{"formula": "cubic boron nitride", "case": "boron self-interstitial, charge +2, spin 1/2, about C3v symmetry, nucleus: B with 4 N at 1.55 to 1.59 Å, 2.48 Å from the atom with the most spin", "xc": "hybrid DFT (HSE06)", "remark": "this charge is never the stable one; in a test radical the isotropic part was over 25% off the all-electron value", "isotropic ¹¹B hyperfine coupling a [MHz]": 15.9, "axial ¹¹B hyperfine coupling b (A∥ = a + 2b) [MHz]": 1.31}
{"formula": "diamond cubic silicon", "case": "boron-nitrogen pair (B_{Si}–N_{Si}), charge -1, spin 1/2, about C3v symmetry, nucleus: B with 3 Si at 2.01 Å, part of the defect and with the most spin", "xc": "r²SCAN on HSE06 geometries", "remark": "sensitive to the k-mesh; in a test radical the isotropic part was over 25% off the all-electron value", "isotropic ¹¹B hyperfine coupling a [MHz]": 68.4, "axial ¹¹B hyperfine coupling b (A∥ = a + 2b) [MHz]": 20.9}
{"formula": "3C-silicon carbide", "sg": "No. 216", "case": "boron-for-silicon substitution, 3C polytype, charge 0, spin 1/2, about C3v symmetry, nucleus: B with 3 C at 1.65 to 1.66 Å, part of the defect, 2.42 Å from the atom with the most spin", "xc": "PBEsol on HSE06 geometries", "isotropic ¹¹B hyperfine coupling a [MHz]": 5.29, "axial ¹¹B hyperfine coupling b (A∥ = a + 2b) [MHz]": 1.80, "quadrupole coupling eQVzz/h of ¹¹B [MHz]": 3.38, "net spin on the atom (in its Voronoi cell) [electrons]": 0.027}
{"formula": "quartz (silica)", "sg": "No. 154", "case": "boron-copper pair (B_{Si}–Cu_{i}), charge -1, spin 1/2, about C2 symmetry, nucleus: B with 4 O at 1.43 to 1.51 Å, part of the defect, 2.65 Å from the atom with the most spin", "xc": "hybrid DFT (HSE06)", "remark": "this charge is never the stable one; in a test radical the isotropic part was over 25% off the all-electron value", "isotropic ¹¹B hyperfine coupling a [MHz]": 0.43, "axial ¹¹B hyperfine coupling b (A∥ = a + 2b) [MHz]": 0.29}